First-principles data

Formula, Space group, Case, Method, Remark, Result
Al2SeSTe, Cc, -, WC, doubtful, hole mass (harmonic mean over directions) 1.600 m_e
CdK2Rb2P2(11-20) surface, R-3m, 8.7 Å film, r2SCAN, -, ionization energy 2.75 eV
Ga2PdRhLa, P4/nmm, -, PET-OMat-S (machine-learned potential), -, volume 19.6 Å³ per atom
LiCsTeCl6(11-20) surface, P312, 6.6 Å film, r2SCAN, -, ionization energy 6.70 eV
ordered Mg0.5Zn0.5Te(010) surface, Pna2_1, 4.4 Å film, PBEsol, -, electron affinity 2.96 eV
InCd2NaS4(100) surface, I-42m, 12.1 Å film, PET-OMAD-S (machine-learned potential), -, surface energy 0.56 J/m²
PtCo2Si2, P4/mbm, -, LDA, doubtful: it includes the strain energy of another functional's geometry, formation energy -0.61 eV per atom
AlAu2(110) surface, Fm-3m, 4.2 Å film, PBEsol, -, surface energy 0.99 J/m²